Computed values

Within EAM (force field), FeCoNi6 (space group Fm-3m, no. 225) is found to have a Hill-averaged Poisson ratio of 0.308, a polycrystalline P-wave velocity of 5.566 km s⁻¹, a S-wave velocity of the polycrystalline material of 2.930 km s⁻¹ and a ΘD (elastic) of 438.7 K.

Within HSE, MnTe (space group F-43m, no. 216) is found to have a Hill-averaged Poisson ratio of 0.358, a polycrystalline P-wave velocity of 3.547 km s⁻¹, a S-wave velocity of the polycrystalline material of 1.669 km s⁻¹ and a ΘD (elastic) of 174.2 K. In experiments on MnTe (hexagonal, P63/mmc), the longitudinal speed of sound is 3.32 km/s (306 K, in 40 kOe magnetic field), the transverse speed of sound is 1.73 km/s (321 K, in 40 kOe magnetic field) and the Debye temperature is 160 K.

Within r²SCAN, LaCoRhPt3 (space group Imma, no. 74) (remark: not the ground state) is found to have a Hill-averaged Poisson ratio of 0.365, a polycrystalline P-wave velocity of 4.124 km s⁻¹, a S-wave velocity of the polycrystalline material of 1.902 km s⁻¹ and a ΘD (elastic) of 243.9 K.

Within DFT-LDA, BaTaO3 (space group Pm-3m, no. 221) is found to have a Hill-averaged Poisson ratio of 0.290, a polycrystalline P-wave velocity of 6.130 km s⁻¹, a S-wave velocity of the polycrystalline material of 3.334 km s⁻¹ and a ΘD (elastic) of 468.9 K.